Calculated properties

When InB3Sb2As2 in Amm2 (-1.5% biaxial strain in the (001) plane) is calculated with DFT-HSE06 (remark: without LO-TO splitting), the highest Γ-point phonon frequency is 641 cm⁻¹.
When CdInNO in Pmc21 (on the lattice of ZnInNO) is calculated with DFT-PBEsol (remark: without LO-TO splitting), the highest Γ-point phonon frequency is 679 cm⁻¹.
When GaZr₆Si in Pm3̄ is calculated with DFT-PBEsol (remark: without LO-TO splitting), the highest Γ-point phonon frequency is 242 cm⁻¹.
When Mg₂SbN in R3̄m is calculated with DFT (LDA) (remark: without LO-TO splitting), the highest Γ-point phonon frequency is 497 cm⁻¹.
When ZrRb₂Cl₂Br₄ in C2/m (using the Rb₂TiCl₂Br₄ cell parameters) is calculated with DFT-PBEsol (remark: without LO-TO splitting), the highest Γ-point phonon frequency is 312 cm⁻¹.
When InSbO₃ in R3m is calculated with AM05 (remark: without LO-TO splitting), the highest Γ-point phonon frequency is 656 cm⁻¹.
We ran DFT-PBEsol on ZnLi₃ in I4/mmm (remark: without LO-TO splitting) and found that its highest Γ-point phonon frequency is 401 cm⁻¹.
We ran DFT-r2SCAN on Ta₂YLaO₈ in P2 ((001) plane strained biaxially by -1.2%) (remark: without LO-TO splitting) and found that its highest Γ-point phonon frequency is 814 cm⁻¹.
When AgCu8 in I4/mmm (+0.8% biaxial strain in the (001) plane) is calculated with DFT-r2SCAN (remark: without LO-TO splitting), the highest Γ-point phonon frequency is 251 cm⁻¹.
We ran DFT-PBEsol on Zn₂Pb₃S₅ in C2/m (remark: without LO-TO splitting) and found that its highest Γ-point phonon frequency is 349 cm⁻¹.
When Cs2RbTlCl4 in I4/mmm (+2% uniaxial strain along [001], other dimensions held) is calculated with DFT-PBEsol (remark: without LO-TO splitting), the highest Γ-point phonon frequency is 134 cm⁻¹.
When Sn₂MgS₂Se in I4/mmm is calculated with PET-OMAD-S (machine-learned potential) (remark: without LO-TO splitting), the highest Γ-point phonon frequency is 257 cm⁻¹.